Simulation summary

With r2SCAN, we obtain for tetragonal Cs₂Th(PO₄)₂ (No. 141) a calculated least direct gap with spin-orbit coupling of 4.62 eV.

With r2SCAN, we obtain for K2Pt(NO2)3Cl3 (P21/m) a calculated least direct gap with spin-orbit coupling of 3.12 eV.

Calculations on trigonal LiPbBiBr₆ (No. 163) with r²SCAN+rVV10 yield a calculated least direct gap with spin-orbit coupling of 1.73 eV.

With r²SCAN+rVV10, we obtain for monoclinic CsKWSe₄ (No. 11) a calculated least direct gap with spin-orbit coupling of 1.74 eV.

Calculations on KTl2LuF6 (I4/m) with r2SCAN yield a calculated least direct gap with spin-orbit coupling of 3.75 eV.

Calculations on tetragonal Rb₂PtCl₂F₄ (No. 139) with r2SCAN yield a calculated least direct gap with spin-orbit coupling of 2.06 eV.

Calculations on monoclinic Li₂BiSbSe₄ (No. 10) with r2SCAN yield a calculated least direct gap with spin-orbit coupling of 0.71 eV.

Calculations on monoclinic Pb₃SBr₄ (No. 11) with r²SCAN+rVV10 yield a calculated least direct gap with spin-orbit coupling of 1.93 eV.

With r²SCAN+rVV10, we obtain for Tl5Te2Cl (I4/mcm) a calculated least direct gap with spin-orbit coupling of 0.07 eV.

Calculations on monoclinic Li₂CaOsO₆ (No. 14) with r2SCAN yield a calculated least direct gap with spin-orbit coupling of 1.33 eV.

Calculations on trigonal Tl₃Y(PO₄)₂ (No. 164) with r2SCAN yield a calculated least direct gap with spin-orbit coupling of 3.77 eV.

With r2SCAN, we obtain for monoclinic Hf₂CoIrSb₂ (No. 6) a calculated least direct gap with spin-orbit coupling of 1.11 eV.

With r²SCAN+rVV10, we obtain for monoclinic C₈H₁₃I₂NO (No. 4) a calculated least direct gap with spin-orbit coupling of 2.47 eV.

With r2SCAN, we obtain for monoclinic Mg₄Zn₃Sb₂O₁₂ (No. 15) a calculated least direct gap with spin-orbit coupling of 2.50 eV.

Calculations on Na2PtF6 (P321) with r2SCAN yield a calculated least direct gap with spin-orbit coupling of 3.11 eV.

With r2SCAN, we obtain for monoclinic HfAs₈O₁₈ (No. 15) a calculated least direct gap with spin-orbit coupling of 4.25 eV.